First-principles data

compound	space group	case	method	remark	result
CoSc₇Cl₁₂	R3̄	neutral Cl self-interstitial, supercell of 40 atoms	LC-ωPBE	-	net spin moment of the cell 1 μB; largest spin moment on one atom 0.419 μB
Ti2NbRu6Al3	P-3m1	Mn substituting for Nb, 1 in 4	HSEsol	doubtful	net spin moment of the cell 2.277 μB
CrBaS₂	P4/nmm	substitutional La on the Ba site, 1/8 substitution	LDA	doubtful	net spin moment of the cell 0.166 μB; largest spin moment on one atom 3.399 μB
In5P4As	I-4	neutral In vacancy (next to 1 As and 3 P), 30-atom cell	GGA-PBEsol	doubtful: the moment doesn't fit the electron count, so bands are partly filled on this k-mesh	net spin moment of the cell 0.539 μB; largest spin moment on one atom 0.100 μB
rock salt SnSe	-	substitutional Mn on the Sn site, 1/16 substitution	GGA-PBEsol	-	net spin moment of the cell 5 μB; largest spin moment on one atom 4.088 μB
MnTlSbI₆	P312	neutral I monovacancy, supercell of 27 atoms	r²SCAN	doubtful: the moment doesn't fit the electron count, so bands are partly filled on this k-mesh	net spin moment of the cell 15 μB; largest spin moment on one atom 4.637 μB
Cd3Se2Te	P31m	Sb substituting for Cd (next to 4 Se), 1 in 18	LDA	doubtful: the moment doesn't fit the electron count, so bands are partly filled on this k-mesh	net spin moment of the cell 0.750 μB; largest spin moment on one atom 0.193 μB
La₂MgGeO₆	R3̄	substitutional Bi on the Ge site, 1/7 substitution	LDA	-	net spin moment of the cell 0.999 μB; largest spin moment on one atom 0.208 μB
In2Ga2Al3P7	R3m	neutral Ga vacancy (site 2 of 2), 42-atom cell	mBEEF	doubtful: the moment doesn't fit the electron count, so bands are partly filled on this k-mesh	net spin moment of the cell 2.111 μB; largest spin moment on one atom 0.300 μB
ZnTe	P6₄22	substitutional Fe on the Zn site, 1/12 substitution	r²SCAN+rVV10	-	net spin moment of the cell 4 μB; largest spin moment on one atom 3.439 μB
RbICl	P-1	Ca substituting for Rb, 1 in 10	BEEF-vdW	-	net spin moment of the cell 1.001 μB; largest spin moment on one atom 0.327 μB
pyrite-type PbO2	Pa-3	Rh substituting for Pb, 1 in 8	r²SCAN	doubtful: the moment doesn't fit the electron count, so bands are partly filled on this k-mesh	net spin moment of the cell 1.299 μB; largest spin moment on one atom 0.708 μB
SbFeO2F2	C2/c	Ge substituting for Sb, 1 in 6	r²SCAN+rVV10	doubtful	net spin moment of the cell 0.024 μB; largest spin moment on one atom 4.084 μB
Ga7P3As2Sb2	Cm	neutral Ga vacancy (next to 4 Sb), 42-atom cell	HSE	doubtful	net spin moment of the cell 0.500 μB; largest spin moment on one atom 0.081 μB
Ti₂GaCuO₆	R3	substitutional Co on the Cu site, 1/4 substitution	r²SCAN	-	net spin moment of the cell 2 μB; largest spin moment on one atom 2.198 μB
AuSr₈P₅	I4̄	substitutional O on the P site (site 2 of 2), 1/10 substitution	r²SCAN+D4	-	net spin moment of the cell 1 μB; largest spin moment on one atom 0.117 μB